Calculated properties

When a free-standing HfO₂ slab (parent phase: polar orthorhombic Pca21, orientation: (111), cation layers: 3) (c-axis polarization, substitution of 2 F for one O on both sides of the slab (4 per side, cell area 45 Å²)) is calculated with r2SCAN+rVV10 (remark: not checked against measurements; it may have no barrier to the lower form; only metastable; the k-mesh can miss a band edge), the depth of the bulk conduction band minimum below the vacuum level of the positive polar face is 4.39 eV and the electron affinity from the bulk CBM at the negative polar surface is 5.03 eV.
When a free-standing (0001) film of 4 cation layers cut from hexagonal (P-3m1) La2O3 (indexed on a 3.9 × 3.9 × 6.1 Å cell, 2×2 cell, with 3 × (O replaced by NH) on each face per 53 Å² cell) is calculated with one-shot HSE06 on r2SCAN+rVV10 orbitals and geometries (remark: not checked against measurements; sensitive to the arrangement of H; the k-mesh can miss a band edge), the E_vac − E_CBM(bulk) averaged over both faces is 0.69 eV.
When a free-standing ZrO₂ slab (parent phase: polar orthorhombic Pca21, orientation: (101), cation layers: 8) (c-axis polarization, 5 H₂O added to each side of the slab, in-plane cell area 37 Å²) is calculated with one-shot HSE06 on r2SCAN+rVV10 orbitals and geometries (remark: not checked against measurements; it may have no barrier to the lower form; some molecules are loosely bound and turn easily; sensitive to the arrangement of H; only metastable; the k-mesh can miss a band edge), the electron affinity (positive polarization face) is 0.45 eV and the calculated electronic band gap (counting any surface states) is 4.6 eV.
When a free-standing (110) film of 8 cation layers cut from cubic (fluorite, Fm-3m) CeO2 (at +2% biaxial strain, bare) is calculated with r2SCAN+rVV10 (remark: not checked against measurements; the k-mesh can miss a band edge), the E_vac − E_CBM(bulk) averaged over both faces is 3.42 eV.